Simulation summary

With r2SCAN meta-GGA, we obtain for Fe3Al2O6 (space group Pnnm) a total magnetic moment per atom of 0.00 μB/atom. Calculations on FeAl (space group Pm-3m) (+2% biaxial strain in the (001) plane) with DFT (PBE) yield a total magnetic moment per atom of 0.38 μB/atom. With r2SCAN meta-GGA, we obtain for Fe2CoPt (space group Pmmm) a total magnetic moment per atom of 2.01 μB/atom. With DFT (PBEsol), we obtain for Co3Pd2Ni3 (space group Pm) a total magnetic moment per atom of 1.03 μB/atom. Calculations on Co2NiAl (space group P-6m2) with DFT (PBE) yield a total magnetic moment per atom of 0.83 μB/atom. Calculations on MnPtSb (space group P-43m) with DFT-LDA yield a total magnetic moment per atom of 1.27 μB/atom. When MnPtSb (F-43m) is measured, the saturation moment per atom is 1.32 μB (ground state). Calculations on Sc2VCo5B2 (space group P4/mbm) with DFT (PBE) yield a total magnetic moment per atom of 0.00 μB/atom. With DFT-LDA, we obtain for RhCo (space group Pm-3m) a total magnetic moment per atom of 1.18 μB/atom. With DFT (PBEsol), we obtain for iron(III) niobate (space group Cmmm) (spins antiparallel between neighbouring (001) planes) a total magnetic moment per atom of 0.00 μB/atom. Calculations on MnFePt3Ni3 (space group P-4m2) (-1.5% (001) biaxial strain) with r2SCAN meta-GGA yield a total magnetic moment per atom of 1.31 μB/atom. Calculations on SrCa2Cr6Ge6 (space group Immm) with DFT (PBE) yield a total magnetic moment per atom of 0.00 μB/atom. With DFT (PBE), we obtain for Fe2Pt2PdNi (space group Cm) a total magnetic moment per atom of 1.27 μB/atom. Calculations on full-Heusler MnNi2Al with WC yield a total magnetic moment per atom of 1.00 μB/atom. Calculations on HFeO2 (space group Cmcm) (started as C2/m) with DFT (PBE) yield a total magnetic moment per atom of 1.08 μB/atom. Calculations on Mn2SeO4 (space group Fddd) with r2SCAN meta-GGA yield a total magnetic moment per atom of 0.00 μB/atom. With DFT (PBE), we obtain for Cr2PAs (space group P-6m2) a total magnetic moment per atom of 1.10 μB/atom. Calculations on VMo2S3Se3 (space group P3m1) (same cell size and shape as NbMo2S3Se3) with DFT-LDA yield a total magnetic moment per atom of 0.05 μB/atom. Calculations on LiMnAsO4 (space group I-4) (+0.8% uniaxial strain along [001]) with DFT (PBE) yield a total magnetic moment per atom of 0.71 μB/atom. With PBE+U, we obtain for NaCrGa4O8 (space group Pmna) a total magnetic moment per atom of 0.21 μB/atom. Calculations on RbLiTi4O8 (space group F-43m) with DFT (PBE) yield a total magnetic moment per atom of 0.05 μB/atom. Calculations on La2MnAlSe6 (space group P4/mmm) with DFT (PBE) yield a total magnetic moment per atom of 0.38 μB/atom. With LDA+U, we obtain for ErS2 (space group P4/nmm) a total magnetic moment per atom of 0.97 μB/atom. Calculations on VHfTaSe6 (space group P3m1) (+3% biaxial strain in the (0001) plane, other dimensions held) with optB88-vdW yield a total magnetic moment per atom of 0.13 μB/atom. Calculations on Co2AlO4 (space group Fd-3m) with DFT (PBE) yield a total magnetic moment per atom of 1.00 μB/atom.